DFT (PBEsol) predicts that a neutral Al vacancy (site 1 of 2) in Al2B3N5 in R3m (40-atom cell, from the pure elements) (remark: doubtful) has a defect formation enthalpy ΔHf of 7.30 eV.